Relaxed structures from a DFT study of Mg on In's site next to Mg on In's site in In2O3 (Ia-3); on the In site with 6 O at a mean 2.18 Å and the In site with 6 O at a mean 2.19 Å

They can include metastable forms, forms that only their symmetry keeps from distorting, and reference structures, such as a clean host or a free molecule. Many lattices were held, and may come from another functional. Learned potentials proposed many of the starting structures, and made any amorphous part.

A supercell with the defect (62 In, 2 Mg and 96 O atoms, charge -1, net moment 1 μB), relaxed in HSE06:
160
Lattice="0 -10.157 -10.157 0 -10.157 10.157 -10.157 0 10.157" pbc="T T T"
In -2.193 -10.162 -7.61
O -0.978 -11.582 -6.409
O -1.417 -8.816 -6.053
In 0 -15.228 -5.074
In -0.018 -10.159 -5.05
In -5.068 -10.146 -5.057
In -2.552 -12.317 -5.029
O -1.419 -13.876 -4.102
O -3.666 -8.813 -4.099
O -4.112 -11.562 -3.733
O -0.958 -6.498 -3.728
O -1.35 -11.079 -3.603
In -0.011 -12.653 -2.854
Mg -2.948 -10.194 -2.576
In -2.193 -15.227 -2.538
In -2.19 -5.098 -2.543
In -0.003 -17.775 -2.196
In -5.055 -12.672 -2.196
O -1.279 -9.37 -1.613
O -3.731 -14.271 -1.419
O -6.435 -11.114 -1.415
O -0.969 -13.825 -1.343
O -3.993 -8.739 -1.329
O -0.971 -3.697 -1.347
O -1.417 -16.589 -0.973
O -3.669 -11.499 -0.983
O -1.415 -6.516 -0.979
In -5.075 -15.232 -0.001
In -0.004 -15.233 0.002
In -2.532 -12.999 -0.008
In -7.611 -12.348 0.001
In -5.042 -10.161 -0.02
In -2.539 -2.896 0.002
In -0.003 -0.006 0
In -2.58 -7.944 0.065
O -3.66 -16.585 0.969
O -1.395 -11.494 0.952
O -6.491 -8.814 0.961
O -3.672 -6.397 0.995
O -1.419 -1.356 0.974
O -0.98 -8.749 1.241
O -0.969 -18.902 1.344
O -4.108 -13.817 1.347
O -6.046 -11.572 1.345
O -1.343 -14.268 1.42
O -8.814 -11.129 1.419
O -6.431 -6.047 1.423
O -1.343 -4.121 1.415
O -4.107 -3.65 1.353
O -3.756 -9.179 1.457
In -5.096 -7.611 2.209
In -0.001 -2.54 2.202
In -2.879 -15.235 2.536
In -7.271 -10.158 2.535
In -2.169 -10.181 2.484
In -2.89 -5.059 2.561
In -0.017 -7.637 2.838
In -5.075 -12.696 2.882
In -10.155 -7.624 2.888
In -5.077 -2.524 2.895
O -4.108 -16.656 3.731
O -1.349 -16.216 3.665
O -6.425 -14.264 3.662
O -9.186 -13.813 3.735
O -0.964 -11.578 3.736
O -3.726 -11.128 3.65
O -8.815 -9.194 3.658
O -6.054 -8.738 3.74
O -4.116 -6.493 3.743
O -1.346 -6.048 3.652
O -6.422 -4.106 3.658
O -3.735 -0.962 3.658
O -3.657 -13.894 4.111
O -6.495 -11.503 4.107
O -1.426 -8.813 4.065
O -8.734 -6.423 4.106
O -3.657 -3.72 4.124
In -2.547 -17.455 5.092
In -5.078 -15.241 5.079
In -0.003 -15.233 5.07
In -7.622 -13.036 5.089
In -2.535 -12.348 5.067
In -5.077 -10.162 5.078
In -0.004 -10.153 5.065
In -7.618 -7.969 5.081
In -2.537 -7.276 5.068
In -5.078 -5.068 5.089
In -7.619 -2.88 5.073
O -3.651 -8.815 6.043
O -6.501 -6.421 6.049
O -6.49 -16.582 6.055
O -1.422 -13.889 6.05
O -8.73 -11.492 6.051
O -6.044 -13.815 6.424
O -4.106 -11.581 6.423
O -9.175 -8.729 6.413
O -0.973 -6.498 6.418
O -6.051 -3.653 6.429
O -6.431 -19.333 6.515
O -3.728 -16.199 6.5
O -8.814 -14.26 6.505
O -1.343 -11.125 6.496
O -6.422 -9.192 6.507
O -3.732 -6.054 6.499
O -8.813 -4.107 6.494
In -5.035 -17.8 7.291
In -0.002 -12.703 7.267
In -5.081 -7.621 7.271
In -7.269 -15.24 7.615
In -2.885 -10.16 7.616
In -7.265 -5.066 7.621
In -7.983 -10.151 7.657
In -5.081 -12.697 7.967
In -10.114 -7.624 7.96
O -8.807 -16.213 8.736
O -3.729 -14.277 8.744
O -6.408 -11.124 8.736
O -1.346 -9.193 8.736
O -8.811 -6.028 8.737
O -6.033 -16.67 8.816
O -9.192 -11.556 8.828
O -4.106 -8.742 8.81
O -6.05 -6.499 8.811
O -9.199 -1.432 8.812
O -8.744 -18.975 9.186
O -6.504 -13.888 9.188
O -3.647 -11.509 9.185
O -8.764 -8.809 9.198
O -6.493 -3.725 9.187
In -7.624 -7.298 10.148
In -7.618 -17.435 10.155
In -5.093 -15.223 10.165
In -7.648 -12.323 10.151
Mg -10.113 -10.194 10.177
In -5.074 -10.165 10.162
In -2.54 -7.966 10.158
In -10.152 -5.092 10.161
O -8.732 -13.899 11.119
O -6.487 -8.815 11.127
O -8.737 -3.733 11.13
O -9.19 -16.664 11.5
O -6.039 -11.581 11.499
O -9.188 -6.499 11.498
O -8.811 -11.111 11.57
O -3.728 -9.19 11.576
O -6.429 -6.053 11.571
In -10.147 -12.664 12.317
In -5.083 -7.621 12.354
In -7.972 -15.226 12.694
In -7.289 -10.165 12.688
In -7.961 -5.083 12.699
O -8.823 -9.175 13.81
O -9.192 -13.807 13.883
O -6.06 -8.738 13.891
O -6.501 -11.494 14.271
O -8.746 -6.424 14.258
In -7.618 -7.956 15.235
O -8.742 -11.499 16.205
O -9.197 -8.736 16.575
In -7.969 -10.157 17.772
